Computed values

Compound  Space group  System  Functional  Result
Ag2In2SbF  P4mm  under an applied pressure of 10 GPa  DFT-LDA  cell length a 4.032 Å; c lattice constant 6.687 Å; mass per unit volume 8.953 g/cm^3; mean nearest-neighbour (NN) spacing 2.478 Å; mean first-shell distance at the Sb site 2.535 Å
MnFe2Co  P2/m  -2% biaxial strain in the (001) plane  DFT (PBE)  cell length a 2.410 Å; cell parameter along the b axis 3.921 Å; c lattice constant 4.783 Å; mass per unit volume 8.427 g/cm^3; mean nearest-neighbour (NN) spacing 2.410 Å; minimum first-shell distance around Fe 2.410 Å
cobalt nickel antimonide (Co3Ni3Sb2)  P4mm  -  DFT (PBEsol)  cell length a 3.663 Å; c lattice constant 7.306 Å; mass per unit volume 10.10 g/cm^3; mean nearest-neighbour (NN) spacing 2.574 Å
Al3P2As  P3m1  (0001) biaxial strain, ε = -1.2%  DFT (PBEsol)  cell length a 3.870 Å; c lattice constant 9.661 Å; mass per unit volume 2.886 g/cm^3; mean nearest-neighbour (NN) spacing 2.375 Å; minimum first-shell distance around As 2.409 Å; longest As–X distance (X = first-shell neighbor) 2.451 Å